[r2SCAN+rVV10] slab model of the orthorhombic Pca21 HfO2 (011) surface (free-standing, 8 cation layers), polar axis c, with 2 × (F⁻ added on the positive face and O replaced by F on the negative face) per 37 Å² cell (remark: not checked against measurements; it may have no barrier to the lower form; only metastable): effective coordination number in cation layer 7, counted from the positively polarized surface = 6.5, effective coordination number in cation layer 8, counted from the positively polarized surface = 4.8
[DFT-r2SCAN] a-In-Zn-O (cation ratio In:Zn = 1:5), Zn atom (bonded to 5 O; 3.31 Å from the defect) at interstitial H (charge -1; as H on metal; nearest metals Zn at 1.6 Å, Zn at 1.7 Å, Zn at 2.4 Å, Zn at 2.6 Å and Zn at 3.1 Å) (remark: not checked against measurements; a learned potential made the glass; usually not the lowest form at this charge; without the cell's charged background, about 0.2 eV higher per unit of positive charge; with the core hole its sign may differ): Zn 1s binding energy shift in the initial-state approximation, relative to the Zn mean in the pristine film = -0.01 eV, initial-state ΔBE(Zn 1s) vs. the same atom without the defect = 0.00 eV
[RPBE + transition-state theory with r2SCAN vibrations] single Al vacancy at the mixed Al/Rh-terminated RhAl(211) surface (CsCl type), ideal cut (remark: the same calculation in r2SCAN missed its lab check on pure metals' adatoms; this ideal face wouldn't be stable in equilibrium): log10 of the surface-defect hopping diffusivity in cm²/s at 300 °C, transverse to [01-1] = -23.9, log10 of the surface diffusion coefficient for mass transport times layer thickness, δD_s in cm³/s, at 100 °C across [01-1] for the stoichiometric crystal = -57.8, log10 of the surface diffusion coefficient for mass transport times layer thickness, δD_s in cm³/s, at 300 °C across [01-1] for the stoichiometric crystal = -40.3, log10 of the surface diffusion coefficient for mass transport times layer thickness, δD_s in cm³/s, at 400 °C across [01-1] for the stoichiometric crystal = -35.5
[rev-vdW-DF2] process Mo(NH)I4(a) → Mo(HI)NI3(a) on a β-Mo2N(001) slab terminated by Mo/N (remark: this method puts whole depositions too far uphill; a pose with a barely broken bond is lower; close to its periodic image, so may depend on the cell's size; a bond is so stretched that an adsorbate may be little more than its pieces): energy of reaction with all species adsorbed separately = 1.88 eV